crystal; system; functional; remark; shortest bond length Ir-H [Å]; longest bond length Ir-H [Å]; shortest bond length Ir-Ir [Å]; longest bond length Ir-Ir [Å]
clean Ir(111); "surface Ir atom (bonded to 2 H and 9 Ir; level with the adsorbate-free surface's top heavy atom) beside reacted trisilylamine (split into H3NSi3 (on Ir) and 6 × H (on Ir)), surface coverage 0.98 nm⁻²"; r²SCAN+rVV10; other products may be lower; 1.88; 1.89; 2.68; 2.77